| crystal | symmetry | method | result |
|---|---|---|---|
| ZrCu₄Zn₅ | P4/mmm, No. 123 | r²SCAN | energy of formation -0.14 eV/atom |
| C12H10MnN2O6 | C2/c | r2SCAN+rVV10 | elastic constant (C11) 36.0 GPa; elastic constant (C12) 18.8 GPa; elastic constant (C13) 11.2 GPa; elastic constant (C22) 110 GPa; elastic constant (C23) 11.0 GPa; elastic constant (C33) 28.7 GPa |
| FrPbAs | R3m, No. 160 | r2SCAN+rVV10 | volume 38.1 Å³/atom |
| Sc2Ru5ZnSi2 | P4/mbm | r²SCAN | site moments (Sc) -0.04 μB |
| Zr2PdPtCu2In2 | P-4m2 | r²SCAN | states at the Fermi level 0.37 per eV per atom |
| FeCoPt2 | I4/mmm | r²SCAN | permittivity at 633 nm (ε1) 0.83; permittivity at 633 nm (ε2) 32 |
| NbO(PO4) | P4/n | GW (G0W0 from r2SCAN) | computed band gap 5.71 eV |
| NbVS₄ | Cmm2, No. 35 | r2SCAN+rVV10 | log moment slope with log volume 0.60; hydrostatic bulk modulus 34.3 GPa |
| HfCrSi | Pnma | r²SCAN | bulk modulus 134 GPa |
| Zn4P6N12Te | I-43m | r²SCAN | mean Bader charge (Zn) 1.11 e; mean Bader charge (P) 3.65 e; mean Bader charge (N) -2.14 e; mean Bader charge (Te) -0.64 e |
| perovskite ErCrO₃ | - | r2SCAN+U | elastic constant (C11) 375 GPa; elastic constant (C12) 141 GPa; elastic constant (C13) 173 GPa; elastic constant (C22) 351 GPa; elastic constant (C23) 125 GPa; elastic constant (C33) 331 GPa |
| C₁₀H₁₀N₁₂O₂Zn | P2₁/c, No. 14 | r2SCAN+rVV10 shifted to the HSE06 gap | refractive index at long wavelengths 1.80; electronic permittivity 3.24; refractive index at 589 nm 1.85; birefringence at long wavelengths 0.486; birefringence at 589 nm 0.548; Abbe number 22 |
| Sr2CoReO6 | P21/c | r2SCAN+U | elastic constant (C44) 65.6 GPa; elastic constant (C55) 78.8 GPa; elastic constant (C66) 47.4 GPa; elastic constant (C15) -3.2 GPa; elastic constant (C25) -0.5 GPa; elastic constant (C35) 1.5 GPa |
| YGaCl₄ | C2/c, No. 15 | r2SCAN+rVV10 shifted to the HSE06 gap | onset of direct absorption at 1 per μm 4.58 eV; computed onset above band gap 0.21 eV; onset of direct absorption at 10 per μm 4.64 eV; direct absorption at 589 nm 0.00 per μm; efficiency of an ideal solar cell 0.5 μm thick by direct absorption 0.0 % |
| Gd₃ScO₆ | R3̄, No. 148 | r²SCAN | bulk over shear modulus 2.43; longitudinal sound speed 5.78 km/s; transverse sound speed 2.98 km/s; mean sound speed 3.34 km/s; Debye temperature 406 K; minimum lattice thermal conductivity 1.1 W/(m K) |
| MgCdP₂O₇ | C2, No. 5 | HSE06 | computed least direct gap 6.25 eV; computed band gap with spin-orbit coupling 5.77 eV |